Calculated properties

unsupported (001) nanosheet comprising 6 cationic layers of orthorhombic Pca21-HfO2, polar axis ∥ c, per 1×2 cell of 52 Å²: 2 OH⁻ on the positive face, 2 H⁺ on the negative face, 2 Sm-for-Hf substitutions, 1 O vacancy, with Sm in the surface cation layer at the positive end of the polarization by one-shot HSE06 on r2SCAN+rVV10 orbitals and geometries (remark: the same calculation in r2SCAN+rVV10 missed its lab check; includes a lasting rearrangement of the host; the doped film is only metastable with the dopants in the middle) -> segregation energy from the film's middle (negative if favorable) -0.346 eV per Sm